Calculated properties

| Compound | Case | Theory | Remark | Defect formation energy [eV] |
|---|---|---|---|---|
| TiS3 | neutral S-on-Ti antisite in a sheet, supercell of 32 atoms, under titanium-rich conditions | SCAN | doubtful: it includes the strain energy of another functional's geometry | 8.62 |